DFT results

With r2SCAN+rVV10, we obtain for Pt₅Mo (space group #65) (cell parameters taken from FePt₅) an electronic DOS in a window of about ±0.2 eV centered on the Fermi energy of 1.005 states/eV per atom.
Calculations on YAgMgCa (space group #216) (uniaxially strained by +3.6% along [110], zero transverse strain) with PBEsol yield an electronic DOS in a window of about ±0.2 eV centered on the Fermi energy of 0.767 states/eV per atom, an average electron speed at the Fermi level of 4.019 10⁵ m/s, a strain energy of 7.541 meV/atom and an axial stress under uniaxial loading (tensile positive) of 2.533 GPa.